Simulation summary

WC gives La1 N3 W1 in Pmc2₁, No. 26 a formation energy from the elements of -1.4 eV/atom.

HSE06 gives C2 Mo1 V1 in R3m, No. 160 a volume per atom of 9 A^3/atom.

PBEsol gives Cu1 Pd3 Zn2 in P4/mmm, No. 123 a N(E) within ~0.4 eV of EF of 0.277 states/eV per atom.

PET-OMAD-S (machine-learned potential) predicts that Cd1 S3 Te1 Zn3 in Cm, No. 8 (uniaxial [100] strain of +3%, laterally clamped) has a softest optical mode frequency at q = 0 (negative if unstable) of 39.70 cm-1.